| Crystal | System | Theory | Remark | Result |
|---|---|---|---|---|
| amorphous In-Ga oxide (In:Ga = 3:1) | In atom (bonded to 5 O; to 6 O without the defect; 2.66 Å from the defect) at an O vacancy (charge 0; the missing O was bonded to 3 In and 1 Ga; nearest metals In at 1.7 Å, In at 2.0 Å, Ga at 2.4 Å, In at 2.7 Å and In at 3.6 Å) | LAK on r²SCAN geometries | such values missed their lab check, which had only other elements; a learned potential made the glass | quadrupole coupling C_Q of ¹¹⁵In 215 MHz |
| amorphous ternary oxide containing indium and zinc in a mole ratio of 2 to 1 | In atom (neighbours O at 2.04, 2.12, 2.14 and 2.36 Å; H at 1.81 Å; nearest metal In at 3.09 Å; 1.81 Å from the defect) at an O vacancy holding one H (charge +1; as H on metal; the missing O was bonded to 3 In; nearest metals In at 2.0 Å, In at 2.3 Å, In at 2.4 Å, In at 3.1 Å and In at 3.2 Å) | HSE06 on r²SCAN geometries | such values missed their lab check, which had only other elements; a learned potential made the glass; the structure isn't a minimum in HSE06 | quadrupole coupling C_Q of ¹¹⁵In -187 MHz; field-gradient asymmetry η 0.64 |